[DD-RSH-CAM] cadmoselite (cadmium(II) selenide), W_Cd defect (remark: unreliable, as a larger cell changes the relaxation energy greatly): relaxation energy for hole capture in charge state +1 = 0.45 eV
[HSE06] zinc monoxide, C_O defect, total magnetization (μB): 0 for q = +4, 1 for q = +3 (remark: the same atoms are lower as another defect; one charge is never the lowest (negative U); an unsure charge correction; from an extrapolated curve; such values missed their lab check): lattice relaxation energy in charge state +3, starting from the relaxed structure of charge state +4 = 1.13 eV, Huang–Rhys factor in charge state +3, starting from the geometry of charge state +4 = 61
[r²SCAN] 4H-carborundum, N_C-Vac_Si pair, C_h–Si_k site pair, total magnetization 2 μ_B (q = -1) and 1 μ_B (q = -2) (remark: such values missed their lab check): lattice relaxation energy in charge state -1, starting from the relaxed structure of charge state -2 = 0.29 eV, Huang–Rhys factor in charge state -1, starting from the geometry of charge state -2 = 3.9, effective phonon frequency ħΩ for charge state -1 in the -1/-2 configuration coordinate diagram = 63 meV, lattice relaxation energy in charge state -2, starting from the relaxed structure of charge state -1 = 0.27 eV, Huang–Rhys factor in charge state -2, starting from the geometry of charge state -1 = 3.5, effective phonon frequency ħΩ for charge state -2 in the -1/-2 configuration coordinate diagram = 65 meV
[r²SCAN] theta-aluminum(III) oxide in C2/m, H_i defect, total magnetization (μB): 0 for q = +1, 1 for q = 0 (remark: one charge is never the lowest (negative U); such values missed their lab check): lattice relaxation energy in charge state +1, starting from the relaxed structure of charge state 0 = 3.98 eV, Huang–Rhys factor in charge state +1, starting from the geometry of charge state 0 = 30, effective phonon frequency ħΩ for charge state +1 in the +1/0 configuration coordinate diagram = 136 meV, effective phonon frequency ħΩ for charge state 0 in the +1/0 configuration coordinate diagram = 73 meV
[DD-r²SCAN] elemental silicon, Bi_Si-Te_Si pair, total magnetization (μB): 0 for q = +3, 1 for q = +2 (remark: one charge is never the lowest (negative U); the pair isn't bound at some charges; such values missed their lab check): lattice relaxation energy in charge state +3, starting from the relaxed structure of charge state +2 = 0.21 eV, Huang–Rhys factor in charge state +3, starting from the geometry of charge state +2 = 17, effective phonon frequency ħΩ for charge state +3 in the +3/+2 configuration coordinate diagram = 12 meV, lattice relaxation energy in charge state +2, starting from the relaxed structure of charge state +3 = 0.12 eV, Huang–Rhys factor in charge state +2, starting from the geometry of charge state +3 = 14, effective phonon frequency ħΩ for charge state +2 in the +3/+2 configuration coordinate diagram = 9 meV
[HSE06] aluminium nitride, C_N-Vac_Al pair, total magnetization (μB): 0 for q = +2, 1 for q = +1 (remark: it has rearranged away from the named sites; the same atoms are lower as another defect; one charge is never the lowest (negative U); an unsure charge correction; such values missed their lab check): lattice relaxation energy in charge state +2, starting from the relaxed structure of charge state +1 = 1.18 eV, Huang–Rhys factor in charge state +2, starting from the geometry of charge state +1 = 15, effective phonon frequency ħΩ for charge state +2 in the +2/+1 configuration coordinate diagram = 72 meV, lattice relaxation energy in charge state +1, starting from the relaxed structure of charge state +2 = 1.12 eV, Huang–Rhys factor in charge state +1, starting from the geometry of charge state +2 = 15, effective phonon frequency ħΩ for charge state +1 in the +2/+1 configuration coordinate diagram = 68 meV
[HISS] A-lanthanum sesquioxide, Sb_La defect, total magnetic moment 0 μB for q = +2 and 1 μB for q = +1, metastable configuration at q = +1 (remark: one charge is never the lowest (negative U); such values missed their lab check): lattice relaxation energy in charge state +2, starting from the relaxed structure of charge state +1 = 2.78 eV, lattice relaxation energy in charge state +1, starting from the relaxed structure of charge state +2 = 1.73 eV
[DD-r²SCAN] gallium monoarsenide, Se_As-Vac_As pair, total magnetic moment 1 μB for q = -1 and 0 μB for q = -2, metastable configuration at q = -1 (remark: one charge is never the lowest (negative U); the same atoms are lower as another defect; it has rearranged away from the named sites; such values missed their lab check): lattice relaxation energy in charge state -1, starting from the relaxed structure of charge state -2 = 0.10 eV, Huang–Rhys factor in charge state -1, starting from the geometry of charge state -2 = 6.2, effective phonon frequency ħΩ for charge state -1 in the -1/-2 configuration coordinate diagram = 15 meV, lattice relaxation energy in charge state -2, starting from the relaxed structure of charge state -1 = 0.14 eV, Huang–Rhys factor in charge state -2, starting from the geometry of charge state -1 = 7.6, effective phonon frequency ħΩ for charge state -2 in the -1/-2 configuration coordinate diagram = 18 meV
[r²SCAN] gallium mononitride, Ca_Ga-P_N pair, total magnetic moment 0 μB for q = +3 and 1 μB for q = +2, metastable configuration at q = +3 (remark: it has rearranged away from the named sites; one charge is never the lowest (negative U); the same atoms are lower as another defect; one charge would lose its carrier to a band; such values missed their lab check): lattice relaxation energy in charge state +3, starting from the relaxed structure of charge state +2 = 0.40 eV, Huang–Rhys factor in charge state +3, starting from the geometry of charge state +2 = 12, effective phonon frequency ħΩ for charge state +3 in the +3/+2 configuration coordinate diagram = 25 meV, lattice relaxation energy in charge state +2, starting from the relaxed structure of charge state +3 = 0.47 eV, Huang–Rhys factor in charge state +2, starting from the geometry of charge state +3 = 14, effective phonon frequency ħΩ for charge state +2 in the +3/+2 configuration coordinate diagram = 26 meV
[DD-r²SCAN] C in Fd-3m, Mg on C's site next to interstitial H, net spin 2 μB at charge +1 and 1 μB at charge 0 (remark: such values missed their lab check): lattice relaxation energy in charge state +1, starting from the relaxed structure of charge state 0 = 0.17 eV, Huang–Rhys factor in charge state +1, starting from the geometry of charge state 0 = 2.9, effective phonon frequency ħΩ for charge state +1 in the +1/0 configuration coordinate diagram = 60 meV, lattice relaxation energy in charge state 0, starting from the relaxed structure of charge state +1 = 0.20 eV, Huang–Rhys factor in charge state 0, starting from the geometry of charge state +1 = 2.7, effective phonon frequency ħΩ for charge state 0 in the +1/0 configuration coordinate diagram = 73 meV
[r²SCAN] zinc-blende GaP in F-43m, Ag on Ga's site, net spin 3 μB at charge +1 and 2 μB at charge 0 (remark: the spin is unsure; a lower electronic state was found; one charge would lose its carrier to a band; such values missed their lab check): lattice relaxation energy in charge state +1, starting from the relaxed structure of charge state 0 = 0.11 eV, Huang–Rhys factor in charge state +1, starting from the geometry of charge state 0 = 6.2, effective phonon frequency ħΩ for charge state +1 in the +1/0 configuration coordinate diagram = 15 meV, lattice relaxation energy in charge state 0, starting from the relaxed structure of charge state +1 = 0.12 eV, Huang–Rhys factor in charge state 0, starting from the geometry of charge state +1 = 6.5, effective phonon frequency ħΩ for charge state 0 in the +1/0 configuration coordinate diagram = 16 meV
[HISS] α-quartz SiO2 in P3221, Tc on Si's site, net spin 3 μB at charge -2 and 4 μB at charge -3, in a metastable form at charge -2 (remark: an unsure charge correction; such values missed their lab check): lattice relaxation energy in charge state -2, starting from the relaxed structure of charge state -3 = 1.52 eV, Huang–Rhys factor in charge state -2, starting from the geometry of charge state -3 = 50, effective phonon frequency ħΩ for charge state -2 in the -2/-3 configuration coordinate diagram = 25 meV, lattice relaxation energy in charge state -3, starting from the relaxed structure of charge state -2 = 1.52 eV, Huang–Rhys factor in charge state -3, starting from the geometry of charge state -2 = 52, effective phonon frequency ħΩ for charge state -3 in the -2/-3 configuration coordinate diagram = 24 meV
[DD-r²SCAN] monoclinic hafnium(IV) oxide in P21/c, In_Hf-Nb_Hf pair, total magnetization (μB): 1 for q = +1, 0 for q = 0 (remark: from an extrapolated curve; such values missed their lab check): lattice relaxation energy in charge state +1, starting from the relaxed structure of charge state 0 = 1.16 eV, Huang–Rhys factor in charge state +1, starting from the geometry of charge state 0 = 36
[r²SCAN] ordered Hf0.5Zr0.5O2 in Pc, Rh_Hf defect, total magnetization (μB): 0 for q = -1, 1 for q = -2 (remark: such values missed their lab check): lattice relaxation energy in charge state -1, starting from the relaxed structure of charge state -2 = 1.29 eV, Huang–Rhys factor in charge state -1, starting from the geometry of charge state -2 = 33, effective phonon frequency ħΩ for charge state -1 in the -1/-2 configuration coordinate diagram = 34 meV, lattice relaxation energy in charge state -2, starting from the relaxed structure of charge state -1 = 1.30 eV, Huang–Rhys factor in charge state -2, starting from the geometry of charge state -1 = 39, effective phonon frequency ħΩ for charge state -2 in the -1/-2 configuration coordinate diagram = 28 meV
[DD-r²SCAN] bixbyite In2O3 in Ia-3, Sn on In's site next to a vacancy of O, on the In site with 6 O neighbours at a mean 2.19 Å, net spin 1 μB at charge +2 and 0 μB at charge +1 (remark: one charge is never the lowest (negative U); the pair isn't bound at some charges; such values missed their lab check): lattice relaxation energy in charge state +2, starting from the relaxed structure of charge state +1 = 0.92 eV, Huang–Rhys factor in charge state +2, starting from the geometry of charge state +1 = 35, effective phonon frequency ħΩ for charge state +2 in the +2/+1 configuration coordinate diagram = 22 meV, effective phonon frequency ħΩ for charge state +1 in the +2/+1 configuration coordinate diagram = 22 meV
[r²SCAN] zincblende Si0.5Ge0.5, Vac_Si-H_i pair, ordered compound, not a random alloy, M_tot(q = -1) = 2 μB, M_tot(q = -2) = 1 μB (remark: the spin is unsure; such values missed their lab check): lattice relaxation energy in charge state -1, starting from the relaxed structure of charge state -2 = 0.12 eV, Huang–Rhys factor in charge state -1, starting from the geometry of charge state -2 = 8.7, effective phonon frequency ħΩ for charge state -1 in the -1/-2 configuration coordinate diagram = 14 meV, lattice relaxation energy in charge state -2, starting from the relaxed structure of charge state -1 = 0.10 eV, Huang–Rhys factor in charge state -2, starting from the geometry of charge state -1 = 7.1, effective phonon frequency ħΩ for charge state -2 in the -1/-2 configuration coordinate diagram = 14 meV